Task: estimate the r2SCAN result for N on O's site near the interface of amorphous HfO2 on amorphous InGa3Zn2O8 (1.1 Å into the amorphous HfO2 from interface 1, at a site bonded to 3 Hf) (remark: one site in one model; a metastable level in HSE06; the same calculation in HSE06 missed its lab check).
Answer: thermodynamic charge-state transition energy (0/-1) measured from the valence band top of amorphous InGa3Zn2O8 1.28 eV